We ran DD-PBE0 on interstitial H in amorphous In-Ga-Sn-Zn oxide (In:Ga:Sn:Zn = 2:1:1:2) (145-atom sample no. 6, Fermi level at the conduction band minimum, against ½H2) (remark: a learned potential made the glass; the activation energy is too high, to judge by measurements on In-Ga-Zn oxides) and found that its E_f + Em (lowest formation energy, long-range migration barrier), q = +1 is 0.47 eV.
We ran LAK on r2SCAN geometries on an O atom (bonded to 3 Ga; 3.11 Å from the defect) at an O vacancy with two H 2.7 and 4.2 Å away (charge +2; as one H on metal and a hydroxyl; the missing O was bonded to 3 Ga; the metals nearest to the vacant site are Ga at 2.0 Å, Ga at 2.1 Å, Ga at 2.4 Å, Ga at 2.8 Å and Ga at 3.4 Å) in Ga-Zn-O in the amorphous phase (Ga:Zn at. ratio 5:1) (remark: such values missed their lab check; a learned potential made the glass) and found that its NQCC C_Q for ¹⁷O is 6.23 MHz.
We ran r2SCAN on HSE06 geometries on Ta(Al) in α-Al₂O₃ (R3̄c) (charge +1, spin 1/2, about C1 symmetry, nucleus: Al with 6 O at 1.84 to 1.98 Å, 3.29 Å from the atom with the most spin) (remark: the isotropic part lacks core polarization) and found that its a_iso(²⁷Al) is 23.4 MHz and its ²⁷Al dipolar hyperfine coupling b (A∥ = a_iso + 2b) is 1.35 MHz.
When the recoil ejection of SiF from the surface of Cl-passivated Si(111) (one Cl per top-layer Si) after substitution of F for Cl at 0.9 nm⁻² (7.732 eV center-of-mass recoil of SiF along the outward normal, with its Si atom 2.07 Å below the highest atom and 3 Si-Si bonds to the substrate, cell area 1.15 nm², T = 0 K, one trajectory) is calculated with r2SCAN molecular dynamics, the potential energy change at 9.38 fs is 0.91 eV, the potential energy change at 19.89 fs is 2.80 eV, the potential energy change at 33.26 fs is 4.57 eV, the potential energy change at 49.62 fs is 5.22 eV, the potential energy change at 67.88 fs is 5.49 eV and the potential energy change at 90.71 fs is 6.29 eV.
When the surface reaction CH₃O* → CH₃* + O* over θ-CuAl₂(101) (Al/Cu termination) is calculated with optB88-vdW//rev-vdW-DF2 (remark: the same calculation in rev-vdW-DF2 missed its lab check), the activation barrier relative to the adsorbed reactant is 1.38 eV.
When F on O's site in amorphous InGaZnO4 of low density (5.24 g/cm³) (at an O site originally bonded to Ga at 1.87 Å, In at 2.11 Å, In at 2.15 Å, Fermi level at the conduction band minimum, against ½F2 and ½O2) is calculated with HSE06 hybrid DFT (remark: a learned potential made the glass; not checked against measurements; one site in one model; it settled at another place or with other bonds), the formation energy in charge state +1 is -0.59 eV.
When gaseous Co(allyl) (name: (allyl)cobalt) is calculated with G0W0@ωB97X-D3(BJ)//ωB97X-D3(BJ) (remark: not checked against measurements), the ionisation energy of occupied level 7, counted from the highest, degenerate levels grouped is 9.7 eV, the ionisation energy of occupied level 8, counted from the highest, degenerate levels grouped is 9.9 eV, the ionisation energy of occupied level 9, counted from the highest, degenerate levels grouped is 11.1 eV, the ionisation energy of occupied level 10, counted from the highest, degenerate levels grouped is 11.2 eV, the ionisation energy of occupied level 11, counted from the highest, degenerate levels grouped is 12.7 eV and the ionisation energy of occupied level 12, counted from the highest, degenerate levels grouped is 12.8 eV.
When the band of the bend of OH bonded to two Hf (mixed with the symmetric Hf-O stretch of OH bonded to two Hf; antisymmetric Hf-O stretch of O bonded to four Hf; the 7th highest in wavenumber of 7 such; one mode per cell) at the reacting site before the step O-H* + O-Hf(OH)3* → (O)2Hf(OH)2* + H2O (earlier: HfCl4 binds at O-H and loses Cl as HCl, then H2O replaces the grafted group's Cl with OH, releasing HCl (three times)) on (1̄11) facet of monoclinic HfO₂ hydroxylated to 2.3 terminal and 2.3 bridging OH sites per nm² (cell area 1.3 nm²) is calculated with rev-vdW-DF2 (remark: not checked against measurements; less sure, as it couples to atoms that were held), the surface-normal component of the infrared intensity per cell is 0.1 km/mol.
When a Cl atom (bonded to Si and Co of the surface) of reacted TaCl5 (split into Cl3Ta (on Co and Si), Cl (on Si) and Cl (on Co and Si)) on clean Si-Co-Si trilayer-terminated CoSi₂(111) (areal coverage of 0.91 per square nanometer) is calculated with PBEsol ΔSCF on r2SCAN+rVV10 geometries (remark: not checked against measurements; other products may be lower), the ΔEB(Cl 2p3/2) + Φ(adsorbate-free surface), relative to the average over 5 Cl bonded to Ta in gaseous TaCl₅ is -1.96 eV.
When the cleavage of the Ge–O bond by H₃PO₄ in water for the Ge(OH)₃-OGe(OH)₃ cluster model of GeO₂ (2 additional explicit H₂O, etchant at 1 mol L⁻¹, associative reaction path) is calculated with r2SCAN-D4/SMD//B3LYP-D4 (remark: this method missed its lab check), the ΔGRC relative to isolated reactants (T = 25 °C) is -8.6 kJ/mol, the ΔG‡(TS1) vs. separated reactants (Ge–O formation, 25 °C) is 16.9 kJ/mol, the Gibbs free energy of the first intermediate (adduct) relative to the separated reactants at 25 °C is 3.9 kJ/mol, the Gibbs free energy of the second transition state (H transfer) relative to the separated reactants at 25 °C is 17.4 kJ/mol, the relative free energy at 25 °C of the adduct formed as the second intermediate, with the sum of the isolated reactants set to zero is 13.7 kJ/mol and the ΔG(TS3, Ge–O cleavage) vs. separated reactants at 25 °C is 19.9 kJ/mol.
When Ni(tmeda)Cl2 adsorbed on Ni/Si-terminated NiSi(111) precovered with 5.2 Cl per nm² (1.54 nm² cell, tmeda: tetramethylethylenediamine) is calculated with r2SCAN+rVV10//rev-vdW-DF2 (remark: the same calculation in rev-vdW-DF2 missed its lab check on clean surfaces; the layer rearranges into a higher form than its reference, and a lower one may exist; it may split as it lands; the search may have missed a lower arrangement of the layer; may be bound too weakly, as this method favours another spin; it binds differently on the clean surface), the adsorption energy penalty vs. the clean surface (positive = weaker binding) is 1.32 eV.
We ran binary-encounter-Bethe (BEB) theory on G0W0 levels//ωB97X-D3(BJ) on gaseous Ru(vtms)(CO)4 (name: tetracarbonyl(vinyltrimethylsilane)ruthenium) (remark: not checked against measurements) and found that its maximum total electron ionization cross section σ_max is 36.4 Å² and its electron energy at the ionization cross section maximum is 78 eV.
We ran RPBE//rev-vdW-DF2 on the reaction RuF5* → RuF4* + F* on Al-terminated RuAl(100) precovered with 11.2 F per nm² (1.07 nm² cell) (remark: this method puts whole depositions too far uphill; the surface itself rearranges; the layer rearranges into a higher form than its reference, and a lower one may exist) and found that its energy of reaction with all species adsorbed separately is -1.05 eV.
We ran r2SCAN-D4//ωB97X-D3(BJ) on the initial complex of TaHCl₄ with BH₃ on the gas-phase ligand-exchange pathway to TaH₂Cl₃ + BH₂Cl (singlet state) (remark: not checked against measurements) and found that its enthalpy minus the summed enthalpies of the isolated reactants, all at 298 K is -145.4 kJ/mol.
When Ar trapped at a vacancy of N in TaN (P-62m) (Ar next to 5 Ta and 4 N) is calculated with r2SCAN meta-GGA (remark: rough, from a coarse k-mesh), the relaxation volume ΔV_rel is 13.0 Å^3.
We ran r2SCAN+rVV10 on the band of the antisymmetric Ga-N stretch of N bonded to three Ga and Hf (mixed with the skeletal bend at Ga bonded to four N; the 3rd highest in wavenumber of 3 such; 3 modes per cell) at the reacting site after the step Hf(NMe2)4 → Hf(NMe2)3* + NMe2* on bare GaN(101̄0) surface (cell area 1.0 nm²) (remark: not checked against measurements; the product may have lower forms) and found that its surface-normal component of the infrared intensity per cell is 5.2 km/mol.